- Nd7Se8 (Fm-3m): r2SCAN+rVV10 (remark: 4f moments left out) net magnetic moment μ 0.00 μB per atom
- TaTe4Tl3 (I-43m): r2SCAN G-modulus 7 GPa, modulus of elasticity in tension 18 GPa